According to DFT-r2SCAN, Zr3Ru3SiP2 (P-62m) has a shear modulus of 110 GPa and a Young's modulus of 282 GPa.